First-principles data

Sc4Au6CuAg in I4mm; optB88-vdW (remark: doubtful: it includes the strain energy of another functional's geometry); ΔE_mix vs. P4mm Sc2Au3Ag and P4mm Sc2Au3Cu: 4.912 meV/atom